Calculated properties

Task: estimate the DFT (r2SCAN) result for IrRu5V4 (C2/m).
Answer: plasma frequency 3.26 eV, vF,rms 2.91 ×10⁵ m/s, ρλ 15.4 ×10⁻¹⁶ Ω m², minimum plasma frequency 2.32 eV, Drude plasma energy (maximum over directions) 3.73 eV and ρ × λ (best axis) 12.2 ×10⁻¹⁶ Ω m²